Simulation summary

When Rb<sub>3</sub>SmY<sub>2</sub>S<sub>6</sub> (C2/m) is calculated with HSE (remark: 4f levels left out), the computed E<sub>gap</sub> is 3.22 eV.
When CsCu3TiSe4 (P21/m) is calculated with r2SCAN+rVV10, the minimum Ti–Se interatomic distance is 2.34 Å, the minimum Cu–Se interatomic distance is 2.41 Å and the minimum Cs–Se interatomic distance is 3.59 Å.